Relaxed structures from a DFT study of these cases, among others:
- the reaction O(surface) + 2 HCl(g) → 2 Cl(surface) + H2O(g) on initially bare amorphous InGaZnO4, after replacing 0.9 O per nm² by 2 Cl each
- the reaction O(surface) + Cl2(g) → 2 Cl(surface) + 1/2 O2(g) on initially bare amorphous InGaZnO4, after replacing 0.9 O per nm² by 2 Cl each
- the removal of one surface atom as ZnCl2(g) on initially bare amorphous InGaZnO4, after replacing 0.9 O per nm² by 2 Cl each
- the reaction O(surface) + 2 HCl(g) → 2 Cl(surface) + H2O(g) on initially bare amorphous InGaZnO4, after replacing 1.7 O per nm² by 2 Cl each
- the reaction O(surface) + Cl2(g) → 2 Cl(surface) + 1/2 O2(g) on initially bare amorphous InGaZnO4, after replacing 1.7 O per nm² by 2 Cl each
- the removal of one surface atom as GaCl3(g) on initially bare amorphous InGaZnO4, after replacing 1.7 O per nm² by 2 Cl each
- the removal of one surface atom as ZnCl2(g) on initially bare amorphous InGaZnO4, after replacing 1.7 O per nm² by 2 Cl each
- the reaction O(surface) + 2 HCl(g) → 2 Cl(surface) + H2O(g) on initially bare amorphous InGaZnO4, after replacing 3.4 O per nm² by 2 Cl each

They can include metastable forms and reference structures, such as a clean host or a free molecule. Learned potentials proposed many of the starting structures, and made any amorphous part.

The surface at one coverage (Cl2Ga12H6In12O50Zn12), relaxed in r2SCAN+rVV10 with the first 49 atoms held:
94
Lattice="10.829 0 0 0.3179 10.7511 0 0 0 31" pbc="T T F"
H 6.159 1.301 2.038
H 9.985 6.903 2
O 6.706 1.677 2.732
H 1.831 8.44 2.737
O 10.09 6.826 2.95
O 8.868 9.608 3.05
H 6.772 5.285 3.134
O 2.513 8.651 3.381
H 3.297 10.146 3.561
Zn 3.717 7.121 3.902
Zn 6.086 3.032 4.03
O 6.423 4.947 3.963
O 2.601 5.678 4.016
In 7.698 0.346 4.124
Zn 0.766 6.134 4.088
Ga 9.493 8.29 4.071
O 3.888 10.652 4.162
O 5.386 7.717 4.442
O 4.489 2.702 5.114
O 0.259 7.92 5.051
O 1.716 3.176 5.243
Zn 1.709 9.127 5.236
Ga 4.83 9.322 5.173
O 7.258 2.042 5.269
In 2.622 1.39 5.402
H 9.552 5.044 5.396
O 10.501 5.272 5.447
O 6.345 10.305 5.376
O 8.415 7.617 5.45
In 3.377 4.463 5.578
In 6.727 6.307 5.645
O 9.246 10.389 5.787
O 0.994 0.127 5.881
O 3.435 8.629 6.243
In 5.629 1.426 6.6
O 8.09 4.944 6.619
O 4.987 5.459 6.582
Ga 10.218 0.599 6.681
O 9.913 2.411 6.734
Zn 8.079 2.971 6.749
In 10.23 7.105 6.838
In 7.68 9.351 6.783
In 0.573 3.853 6.89
O 3.678 0.929 7.12
O 2.184 5.177 7.183
Zn 4.381 7.154 7.381
O 6.287 7.765 7.385
O 6.467 2.804 7.964
Zn 2.419 8.977 7.968
O 6.575 0.071 8.002
O 0.615 8.42 7.987
O 10.434 5.525 8.184
O 8.838 8.292 8.174
Zn 5.71 4.56 8.29
O 1.507 2.415 8.352
Ga 8.701 5 8.418
O 10.011 0.272 8.521
Ga 2.949 1.283 8.826
O 3.269 7.352 8.946
Ga 7.199 7.533 9.117
Ga 10.206 9.238 9.1
In 2.388 5.417 9.236
O 7.169 5.682 9.166
O 9.002 3.396 9.258
O 2.955 10.203 9.348
In 10.66 2.046 9.592
O 4.266 4.55 9.586
In 6.484 1.177 9.681
O 4.41 1.657 9.884
Zn 4.09 8.685 10.113
O 5.937 8.499 10.196
O 8.46 7.832 10.568
Ga 4.721 3.269 10.841
O 1.21 4.706 10.775
O 10.753 9.639 10.831
O 1.48 1.522 10.892
O 6.57 2.898 10.929
Zn 1.748 10.409 10.901
Ga 8.309 3.401 11.015
O 7.622 10.675 11.234
O 9.468 2.012 11.361
Ga 7.169 8.937 11.528
O 8.891 4.953 11.79
Zn 9.101 0.244 11.876
Ga 8.559 6.764 12.118
In 1.955 3.075 12.204
Ga 10.792 5.091 12.157
Cl 2.733 8.703 12.19
O 3.908 3.308 12.411
Zn 0.266 8.525 12.425
O 10.387 6.836 12.591
O 7.353 7.827 12.953
O 0.517 3.875 13.331
Cl 10.356 10.182 13.795

The surface at one coverage (Cl4Ga12H6In12O49Zn12), relaxed in r2SCAN+rVV10 with the first 49 atoms held:
95
Lattice="10.829 0 0 0.3179 10.7511 0 0 0 31" pbc="T T F"
H 6.159 1.301 2.038
H 9.985 6.903 2
O 6.706 1.677 2.732
H 1.831 8.44 2.737
O 10.09 6.826 2.95
O 8.868 9.608 3.05
H 6.772 5.285 3.134
O 2.513 8.651 3.381
H 3.297 10.146 3.561
Zn 3.717 7.121 3.902
Zn 6.086 3.032 4.03
O 6.423 4.947 3.963
O 2.601 5.678 4.016
In 7.698 0.346 4.124
Zn 0.766 6.134 4.088
Ga 9.493 8.29 4.071
O 3.888 10.652 4.162
O 5.386 7.717 4.442
O 4.489 2.702 5.114
O 0.259 7.92 5.051
O 1.716 3.176 5.243
Zn 1.709 9.127 5.236
Ga 4.83 9.322 5.173
O 7.258 2.042 5.269
In 2.622 1.39 5.402
H 9.552 5.044 5.396
O 10.501 5.272 5.447
O 6.345 10.305 5.376
O 8.415 7.617 5.45
In 3.377 4.463 5.578
In 6.727 6.307 5.645
O 9.246 10.389 5.787
O 0.994 0.127 5.881
O 3.435 8.629 6.243
In 5.629 1.426 6.6
O 8.09 4.944 6.619
O 4.987 5.459 6.582
Ga 10.218 0.599 6.681
O 9.913 2.411 6.734
Zn 8.079 2.971 6.749
In 10.23 7.105 6.838
In 7.68 9.351 6.783
In 0.573 3.853 6.89
O 3.678 0.929 7.12
O 2.184 5.177 7.183
Zn 4.381 7.154 7.381
O 6.287 7.765 7.385
O 6.467 2.804 7.964
Zn 2.419 8.977 7.968
O 6.589 0.093 7.947
O 0.574 8.483 7.923
O 10.422 5.539 8.193
Zn 5.73 4.577 8.293
O 1.543 2.452 8.358
Ga 8.696 4.998 8.438
O 8.769 8.312 8.376
O 10.043 0.322 8.521
Ga 2.959 1.28 8.836
O 3.239 7.344 8.933
Ga 10.212 9.315 9.073
O 8.969 3.329 9.182
In 2.429 5.385 9.229
O 7.181 5.722 9.182
Ga 7.132 7.569 9.194
O 2.912 10.211 9.347
In 6.51 1.259 9.588
In 10.707 2.087 9.59
O 4.313 4.568 9.608
O 4.429 1.678 9.871
O 5.842 8.645 10.061
Zn 3.988 8.664 10.161
O 1.261 4.671 10.754
O 10.75 9.603 10.814
O 1.517 1.51 10.894
O 6.589 2.907 10.94
Ga 4.745 3.272 10.864
Zn 1.734 10.402 10.927
O 7.822 10.692 10.877
Ga 8.337 3.342 10.976
O 8.054 7.821 11.038
O 9.556 2.032 11.372
O 9.034 4.926 11.499
Ga 6.906 9.23 11.469
Zn 9.141 0.252 11.812
Ga 10.838 5.079 12.103
In 1.981 3.049 12.232
Cl 2.621 8.622 12.177
Ga 8.468 6.525 12.251
O 3.929 3.298 12.429
Zn 10.972 8.466 12.392
O 10.307 6.775 12.634
O 0.539 3.89 13.318
Cl 5.88 9.606 13.291
Cl 7.04 6.206 13.785
Cl 10.139 10.082 13.769

The surface at one coverage (Cl8Ga12H6In12O47Zn12), relaxed in r2SCAN+rVV10 with the first 49 atoms held:
97
Lattice="10.829 0 0 0.3179 10.7511 0 0 0 31" pbc="T T F"
H 6.159 1.301 2.038
H 9.985 6.903 2
O 6.706 1.677 2.732
H 1.831 8.44 2.737
O 10.09 6.826 2.95
O 8.868 9.608 3.05
H 6.772 5.285 3.134
O 2.513 8.651 3.381
H 3.297 10.146 3.561
Zn 3.717 7.121 3.902
Zn 6.086 3.032 4.03
O 6.423 4.947 3.963
O 2.601 5.678 4.016
In 7.698 0.346 4.124
Zn 0.766 6.134 4.088
Ga 9.493 8.29 4.071
O 3.888 10.652 4.162
O 5.386 7.717 4.442
O 4.489 2.702 5.114
O 0.259 7.92 5.051
O 1.716 3.176 5.243
Zn 1.709 9.127 5.236
Ga 4.83 9.322 5.173
O 7.258 2.042 5.269
In 2.622 1.39 5.402
H 9.552 5.044 5.396
O 10.501 5.272 5.447
O 6.345 10.305 5.376
O 8.415 7.617 5.45
In 3.377 4.463 5.578
In 6.727 6.307 5.645
O 9.246 10.389 5.787
O 0.994 0.127 5.881
O 3.435 8.629 6.243
In 5.629 1.426 6.6
O 8.09 4.944 6.619
O 4.987 5.459 6.582
Ga 10.218 0.599 6.681
O 9.913 2.411 6.734
Zn 8.079 2.971 6.749
In 10.23 7.105 6.838
In 7.68 9.351 6.783
In 0.573 3.853 6.89
O 3.678 0.929 7.12
O 2.184 5.177 7.183
Zn 4.381 7.154 7.381
O 6.287 7.765 7.385
O 6.467 2.804 7.964
Zn 2.419 8.977 7.968
O 6.579 0.083 7.94
O 0.566 8.516 7.88
O 1.545 2.37 8.177
O 10.414 5.522 8.199
Zn 5.7 4.581 8.275
Ga 8.684 4.984 8.432
O 8.78 8.311 8.416
O 9.94 0.335 8.489
Ga 2.925 1.213 8.887
O 3.271 7.297 8.938
Ga 7.136 7.573 9.125
Ga 10.26 9.335 9.088
O 8.969 3.323 9.226
O 7.186 5.732 9.186
In 2.349 5.408 9.257
O 3.03 10.117 9.341
In 10.734 2.075 9.436
In 6.537 1.222 9.588
O 4.254 4.546 9.601
O 4.457 1.681 9.894
O 6.022 8.65 10.113
Zn 4.121 8.582 10.194
O 1.605 1.358 10.565
O 1.097 4.211 10.551
Ga 4.815 3.282 10.781
O 10.774 9.761 10.796
O 7.636 0.001 10.869
O 6.646 2.873 10.983
Ga 8.407 3.336 11.016
O 0.407 6.979 11.145
Zn 1.862 10.236 11.079
O 8.25 7.824 11.341
O 9.809 2.171 11.468
Ga 10.807 5.334 11.529
Ga 7.074 9.281 11.533
O 8.95 5 11.558
Zn 9.3 0.347 11.836
Zn 10.194 8.256 11.995
Cl 2.986 8.588 12.144
In 1.379 2.631 12.172
Cl 5.743 5.869 12.21
Ga 7.849 6.315 12.343
Cl 3.802 3.24 12.754
Cl 6.01 9.654 13.331
Cl 1.272 0.739 13.618
Cl 0.531 4.477 13.597
Cl 9.591 9.715 13.635
Cl 8.638 6.502 14.331

The surface at one coverage (Cl8Ga12H6In12O47Zn12), relaxed in r2SCAN+rVV10 with the first 49 atoms held:
97
Lattice="10.829 0 0 0.3179 10.7511 0 0 0 31" pbc="T T F"
H 6.159 1.301 2.038
H 9.985 6.903 2
O 6.706 1.677 2.732
H 1.831 8.44 2.737
O 10.09 6.826 2.95
O 8.868 9.608 3.05
H 6.772 5.285 3.134
O 2.513 8.651 3.381
H 3.297 10.146 3.561
Zn 3.717 7.121 3.902
Zn 6.086 3.032 4.03
O 6.423 4.947 3.963
O 2.601 5.678 4.016
In 7.698 0.346 4.124
Zn 0.766 6.134 4.088
Ga 9.493 8.29 4.071
O 3.888 10.652 4.162
O 5.386 7.717 4.442
O 4.489 2.702 5.114
O 0.259 7.92 5.051
O 1.716 3.176 5.243
Zn 1.709 9.127 5.236
Ga 4.83 9.322 5.173
O 7.258 2.042 5.269
In 2.622 1.39 5.402
H 9.552 5.044 5.396
O 10.501 5.272 5.447
O 6.345 10.305 5.376
O 8.415 7.617 5.45
In 3.377 4.463 5.578
In 6.727 6.307 5.645
O 9.246 10.389 5.787
O 0.994 0.127 5.881
O 3.435 8.629 6.243
In 5.629 1.426 6.6
O 8.09 4.944 6.619
O 4.987 5.459 6.582
Ga 10.218 0.599 6.681
O 9.913 2.411 6.734
Zn 8.079 2.971 6.749
In 10.23 7.105 6.838
In 7.68 9.351 6.783
In 0.573 3.853 6.89
O 3.678 0.929 7.12
O 2.184 5.177 7.183
Zn 4.381 7.154 7.381
O 6.287 7.765 7.385
O 6.467 2.804 7.964
Zn 2.419 8.977 7.968
O 0.606 8.405 7.916
O 6.563 0.079 8.013
O 10.468 5.489 8.162
O 8.828 8.172 8.177
Zn 5.681 4.532 8.35
Ga 8.741 4.979 8.393
O 9.966 0.214 8.593
O 1.377 2.557 8.584
Ga 2.845 1.359 8.737
O 3.389 7.403 9.025
Ga 7.255 7.47 8.968
O 2.596 10.437 9.126
In 2.36 5.533 9.179
O 7.22 5.658 9.185
Ga 10.311 9.157 9.222
O 8.947 3.414 9.307
O 4.143 4.529 9.547
In 6.329 1.266 9.662
In 10.48 1.976 9.723
O 4.249 1.73 9.871
O 6.264 8.337 10.207
Zn 4.445 7.806 10.611
O 9.041 8.624 10.654
O 0.721 8.979 10.727
O 6.385 3.068 10.815
Ga 4.519 3.302 10.879
Ga 8.1 3.638 10.999
Zn 2.234 10.14 10.954
Cl 1.043 5.419 11.155
O 7.051 0.21 11.323
Ga 7.389 9.157 11.4
O 9.229 2.277 11.533
Cl 1.164 1.403 11.662
O 8.37 5.197 11.905
Ga 10.351 8.587 12.002
Cl 4.834 6.085 12.14
Cl 3.906 9.363 12.202
Zn 8.686 0.711 12.301
Zn 6.966 6.306 12.761
Cl 3.792 3.074 12.865
O 7.329 8.22 12.984
O 9.63 9.925 13.14
In 9.799 5.335 13.397
O 10.073 7.393 13.38
Ga 8.745 8.581 14.14
Cl 0.397 3.832 14.37
Cl 7.756 5.613 14.867
Cl 8.508 8.954 16.19

The surface at one coverage (Cl14Ga12H6In12O44Zn12), relaxed in r2SCAN+rVV10 with the first 49 atoms held:
100
Lattice="10.829 0 0 0.3179 10.7511 0 0 0 31" pbc="T T F"
H 6.159 1.301 2.038
H 9.985 6.903 2
O 6.706 1.677 2.732
H 1.831 8.44 2.737
O 10.09 6.826 2.95
O 8.868 9.608 3.05
H 6.772 5.285 3.134
O 2.513 8.651 3.381
H 3.297 10.146 3.561
Zn 3.717 7.121 3.902
Zn 6.086 3.032 4.03
O 6.423 4.947 3.963
O 2.601 5.678 4.016
In 7.698 0.346 4.124
Zn 0.766 6.134 4.088
Ga 9.493 8.29 4.071
O 3.888 10.652 4.162
O 5.386 7.717 4.442
O 4.489 2.702 5.114
O 0.259 7.92 5.051
O 1.716 3.176 5.243
Zn 1.709 9.127 5.236
Ga 4.83 9.322 5.173
O 7.258 2.042 5.269
In 2.622 1.39 5.402
H 9.552 5.044 5.396
O 10.501 5.272 5.447
O 6.345 10.305 5.376
O 8.415 7.617 5.45
In 3.377 4.463 5.578
In 6.727 6.307 5.645
O 9.246 10.389 5.787
O 0.994 0.127 5.881
O 3.435 8.629 6.243
In 5.629 1.426 6.6
O 8.09 4.944 6.619
O 4.987 5.459 6.582
Ga 10.218 0.599 6.681
O 9.913 2.411 6.734
Zn 8.079 2.971 6.749
In 10.23 7.105 6.838
In 7.68 9.351 6.783
In 0.573 3.853 6.89
O 3.678 0.929 7.12
O 2.184 5.177 7.183
Zn 4.381 7.154 7.381
O 6.287 7.765 7.385
O 6.467 2.804 7.964
Zn 2.419 8.977 7.968
O 0.554 8.537 7.799
O 6.572 0.086 7.959
O 10.43 5.535 8.149
Zn 5.71 4.544 8.338
Ga 8.706 5.031 8.41
O 8.754 8.294 8.413
O 1.433 2.465 8.542
O 9.972 0.344 8.554
Ga 2.874 1.236 8.8
O 3.319 7.326 8.972
Ga 7.116 7.561 9.077
Ga 10.251 9.313 9.059
In 2.413 5.408 9.197
O 7.215 5.739 9.241
O 2.633 10.302 9.257
O 8.952 3.501 9.364
In 6.442 1.232 9.622
O 4.228 4.491 9.57
In 10.576 2.062 9.778
O 4.332 1.645 9.87
O 6.005 8.585 10.104
Zn 4.3 7.849 10.579
O 10.835 9.085 10.735
O 6.449 2.954 10.855
Ga 4.577 3.216 10.868
Cl 0.938 4.836 10.922
Zn 1.764 9.89 10.931
O 7.871 10.737 10.922
Ga 8.15 3.55 11.061
O 9.334 2.219 11.5
Ga 6.978 9.27 11.536
Cl 1.356 1.273 11.6
O 8.153 7.791 11.64
Cl 5.379 6.078 11.962
Cl 2.816 8.325 12.174
Zn 9.96 8.352 12.242
Zn 8.55 0.767 12.414
O 8.347 4.774 12.49
Ga 7.462 6.414 12.68
Cl 3.774 3.273 12.828
Cl 5.744 9.896 13.158
Cl 10.826 6.673 13.553
Cl 9.814 10.043 13.775
Cl 0.247 3.228 14.013
Ga 9.034 3.761 13.957
Cl 7.481 2.17 14.071
Cl 7.332 7.161 14.672
Cl 8.793 4.647 16.038
In 10.518 6.518 16.023
Cl 1.675 5.563 16.701
Cl 9.642 8.348 17.105

The surface at one coverage (Cl14Ga12H6In12O44Zn12), relaxed in r2SCAN+rVV10 with the first 49 atoms held:
100
Lattice="10.829 0 0 0.3179 10.7511 0 0 0 31" pbc="T T F"
H 6.159 1.301 2.038
H 9.985 6.903 2
O 6.706 1.677 2.732
H 1.831 8.44 2.737
O 10.09 6.826 2.95
O 8.868 9.608 3.05
H 6.772 5.285 3.134
O 2.513 8.651 3.381
H 3.297 10.146 3.561
Zn 3.717 7.121 3.902
Zn 6.086 3.032 4.03
O 6.423 4.947 3.963
O 2.601 5.678 4.016
In 7.698 0.346 4.124
Zn 0.766 6.134 4.088
Ga 9.493 8.29 4.071
O 3.888 10.652 4.162
O 5.386 7.717 4.442
O 4.489 2.702 5.114
O 0.259 7.92 5.051
O 1.716 3.176 5.243
Zn 1.709 9.127 5.236
Ga 4.83 9.322 5.173
O 7.258 2.042 5.269
In 2.622 1.39 5.402
H 9.552 5.044 5.396
O 10.501 5.272 5.447
O 6.345 10.305 5.376
O 8.415 7.617 5.45
In 3.377 4.463 5.578
In 6.727 6.307 5.645
O 9.246 10.389 5.787
O 0.994 0.127 5.881
O 3.435 8.629 6.243
In 5.629 1.426 6.6
O 8.09 4.944 6.619
O 4.987 5.459 6.582
Ga 10.218 0.599 6.681
O 9.913 2.411 6.734
Zn 8.079 2.971 6.749
In 10.23 7.105 6.838
In 7.68 9.351 6.783
In 0.573 3.853 6.89
O 3.678 0.929 7.12
O 2.184 5.177 7.183
Zn 4.381 7.154 7.381
O 6.287 7.765 7.385
O 6.467 2.804 7.964
Zn 2.419 8.977 7.968
O 0.552 8.535 7.804
O 6.571 0.085 7.954
O 10.427 5.53 8.153
Zn 5.713 4.548 8.332
Ga 8.711 5.008 8.41
O 8.76 8.296 8.41
O 1.421 2.472 8.538
O 9.977 0.359 8.575
Ga 2.863 1.252 8.789
O 3.335 7.336 8.989
Ga 10.247 9.328 9.045
Ga 7.122 7.555 9.074
In 2.429 5.417 9.196
O 7.227 5.731 9.237
O 2.57 10.333 9.231
O 8.918 3.448 9.35
In 6.436 1.265 9.595
O 4.234 4.488 9.554
In 10.576 2.111 9.819
O 4.323 1.653 9.855
O 6.036 8.595 10.103
Zn 4.356 7.76 10.633
O 10.857 9.01 10.722
O 7.619 0.069 10.868
O 6.441 2.951 10.858
Ga 4.575 3.225 10.867
Cl 0.935 4.744 10.88
Zn 1.805 9.894 10.931
Ga 8.105 3.642 11.046
Ga 7.019 9.352 11.484
Cl 1.285 1.258 11.629
O 9.378 2.398 11.655
O 8.243 7.958 11.658
Cl 5.326 6.124 11.99
Ga 9.978 8.325 12.177
Cl 2.87 8.412 12.198
Zn 8.43 0.888 12.426
O 8.404 4.864 12.364
Zn 7.45 6.468 12.727
Cl 3.751 3.226 12.803
Cl 5.807 10.045 13.097
Cl 10.801 6.757 13.385
Cl 9.955 10.069 13.598
In 9.466 3.715 13.729
Cl 7.625 2.084 14.191
Cl 0.767 3.167 14.395
Cl 7.416 7.513 14.766
Cl 5.518 4.644 15.431
Cl 9.057 4.788 16.044
Ga 7.065 5.832 16.267
Cl 6.945 6.668 18.201

The surface at one coverage (Cl18Ga12H6In12O42Zn12), relaxed in r2SCAN+rVV10 with the first 49 atoms held:
102
Lattice="10.829 0 0 0.3179 10.7511 0 0 0 31" pbc="T T F"
H 6.159 1.301 2.038
H 9.985 6.903 2
O 6.706 1.677 2.732
H 1.831 8.44 2.737
O 10.09 6.826 2.95
O 8.868 9.608 3.05
H 6.772 5.285 3.134
O 2.513 8.651 3.381
H 3.297 10.146 3.561
Zn 3.717 7.121 3.902
Zn 6.086 3.032 4.03
O 6.423 4.947 3.963
O 2.601 5.678 4.016
In 7.698 0.346 4.124
Zn 0.766 6.134 4.088
Ga 9.493 8.29 4.071
O 3.888 10.652 4.162
O 5.386 7.717 4.442
O 4.489 2.702 5.114
O 0.259 7.92 5.051
O 1.716 3.176 5.243
Zn 1.709 9.127 5.236
Ga 4.83 9.322 5.173
O 7.258 2.042 5.269
In 2.622 1.39 5.402
H 9.552 5.044 5.396
O 10.501 5.272 5.447
O 6.345 10.305 5.376
O 8.415 7.617 5.45
In 3.377 4.463 5.578
In 6.727 6.307 5.645
O 9.246 10.389 5.787
O 0.994 0.127 5.881
O 3.435 8.629 6.243
In 5.629 1.426 6.6
O 8.09 4.944 6.619
O 4.987 5.459 6.582
Ga 10.218 0.599 6.681
O 9.913 2.411 6.734
Zn 8.079 2.971 6.749
In 10.23 7.105 6.838
In 7.68 9.351 6.783
In 0.573 3.853 6.89
O 3.678 0.929 7.12
O 2.184 5.177 7.183
Zn 4.381 7.154 7.381
O 6.287 7.765 7.385
O 6.467 2.804 7.964
Zn 2.419 8.977 7.968
O 0.606 8.419 7.856
O 6.568 0.079 8.04
O 10.418 5.507 8.15
Zn 5.64 4.522 8.33
O 8.778 8.28 8.378
O 9.903 0.21 8.479
O 1.29 2.474 8.502
Ga 8.688 5.006 8.456
Ga 2.784 1.325 8.73
O 3.35 7.433 8.972
O 7.101 5.68 9.08
Ga 7.162 7.502 9.088
Ga 10.299 9.215 9.061
In 2.302 5.554 9.176
O 2.462 10.419 9.193
O 4.094 4.574 9.471
In 10.328 1.928 9.594
O 9.028 3.579 9.559
In 6.39 1.318 9.663
O 4.22 1.819 9.733
O 6.189 8.386 10.356
Zn 4.321 7.785 10.599
O 6.287 3.15 10.767
Ga 4.422 3.344 10.802
O 10.937 9.127 10.753
O 8.433 1.442 10.863
Zn 1.812 10.092 10.954
Ga 8.045 3.297 11.144
Cl 1.154 5.479 11.179
Cl 8.763 6.728 11.156
Cl 0.942 1.513 11.538
Cl 5.392 0.18 11.803
Cl 5.161 5.953 11.835
Ga 6.837 9.028 11.962
Ga 9.951 8.36 12.11
Cl 3.108 8.783 12.234
O 8.548 9.559 12.162
Zn 8.532 0.678 12.664
Cl 3.606 3.166 12.765
Cl 8.915 3.93 12.974
Cl 10.885 7.736 13.89
Zn 5.132 6.295 14.033
Cl 6.325 8.298 14.02
Cl 10.289 0.539 14.17
Cl 6.986 1.286 14.325
Cl 3.179 6.292 15.178
Cl 6.185 4.808 15.389
In 8.716 0.951 16.06
Cl 3.3 2.856 16.354
Ga 4.205 4.754 16.578
Cl 9.242 2.958 17.056
Cl 8.611 9.693 17.11
Cl 4.5 5.646 18.465

The surface at one coverage (Cl18Ga12H6In12O42Zn12), relaxed in r2SCAN+rVV10 with the first 49 atoms held:
102
Lattice="10.829 0 0 0.3179 10.7511 0 0 0 31" pbc="T T F"
H 6.159 1.301 2.038
H 9.985 6.903 2
O 6.706 1.677 2.732
H 1.831 8.44 2.737
O 10.09 6.826 2.95
O 8.868 9.608 3.05
H 6.772 5.285 3.134
O 2.513 8.651 3.381
H 3.297 10.146 3.561
Zn 3.717 7.121 3.902
Zn 6.086 3.032 4.03
O 6.423 4.947 3.963
O 2.601 5.678 4.016
In 7.698 0.346 4.124
Zn 0.766 6.134 4.088
Ga 9.493 8.29 4.071
O 3.888 10.652 4.162
O 5.386 7.717 4.442
O 4.489 2.702 5.114
O 0.259 7.92 5.051
O 1.716 3.176 5.243
Zn 1.709 9.127 5.236
Ga 4.83 9.322 5.173
O 7.258 2.042 5.269
In 2.622 1.39 5.402
H 9.552 5.044 5.396
O 10.501 5.272 5.447
O 6.345 10.305 5.376
O 8.415 7.617 5.45
In 3.377 4.463 5.578
In 6.727 6.307 5.645
O 9.246 10.389 5.787
O 0.994 0.127 5.881
O 3.435 8.629 6.243
In 5.629 1.426 6.6
O 8.09 4.944 6.619
O 4.987 5.459 6.582
Ga 10.218 0.599 6.681
O 9.913 2.411 6.734
Zn 8.079 2.971 6.749
In 10.23 7.105 6.838
In 7.68 9.351 6.783
In 0.573 3.853 6.89
O 3.678 0.929 7.12
O 2.184 5.177 7.183
Zn 4.381 7.154 7.381
O 6.287 7.765 7.385
O 6.467 2.804 7.964
Zn 2.419 8.977 7.968
O 0.56 8.51 7.875
O 6.451 0.028 7.989
O 10.419 5.51 8.14
Zn 5.734 4.562 8.285
Ga 8.713 4.973 8.432
O 8.764 8.266 8.412
O 10.165 0.302 8.545
O 1.457 2.373 8.482
Ga 2.918 1.234 8.813
O 3.341 7.424 8.931
O 7.186 5.71 9.111
Ga 7.113 7.519 9.066
Ga 10.222 9.307 9.119
In 2.507 5.501 9.21
O 8.917 3.361 9.286
O 2.987 10.174 9.372
In 6.375 1.26 9.614
O 4.353 4.669 9.616
In 10.614 2.091 9.731
O 4.327 1.832 9.827
Zn 4.245 8.661 10.205
O 6.147 8.318 10.38
Cl 8.438 10.579 10.662
Cl 0.991 4.779 10.84
O 10.941 9 10.789
O 6.513 2.887 10.916
Ga 4.679 3.361 10.876
Zn 1.83 9.921 11.025
Ga 8.233 3.469 11.072
Cl 1.592 1.353 11.506
O 9.563 2.313 11.537
Cl 8.409 5.473 11.841
Cl 2.991 8.296 12.072
Ga 6.71 8.849 12.096
Cl 5.572 10.724 12.2
Ga 10.168 8.66 12.426
O 8.386 8.406 12.677
Cl 3.928 3.731 12.815
Zn 9.878 1.701 13.289
Cl 10.827 6.943 13.597
Cl 5.798 7.506 13.621
Cl 10.967 10.315 13.746
Zn 8.184 7.157 14.238
Cl 7.966 1.898 14.491
Cl 0.324 3.19 14.51
Cl 7.539 5.163 15.164
In 9.237 3.622 16.031
Cl 8.599 8.513 16.054
Cl 10.641 5.654 16.844
Ga 9.298 7.216 17.822
Cl 9.077 2.438 17.994
Cl 7.626 6.212 18.651
Cl 10.552 8.479 18.963
